Na2SrSnS4 in I-42m | HSE06@PBE | calculated Eg (direct): 3.587 eV [measured: Na2SrSnS4 (trigonal, R3c): band gap 3.12 eV]
MoSe2Te2W in P3m1 | rev-vdW-DF2 | calculated Eg (direct): 1.128 eV